First-principles data

## benzaldehyde adsorbed on bare Mo(110), coverage 0.89 per nm², intact
vdW-DF2 results
shortest interfacial O-Mo bond, adsorbate O to substrate Mo: 2.05 Å

## Hf(OMe)4 adsorbed on bare β-Mo2N(001), coverage 0.69 per nm², intact
r2SCAN+rVV10 results
remark: the surface is metastable, as it has a lower form
shortest interfacial O-Mo bond, adsorbate O to substrate Mo: 2.17 Å
largest change in Hf-O bond length on adsorption: 0.160 Å
largest change in C-O bond length on adsorption: 0.024 Å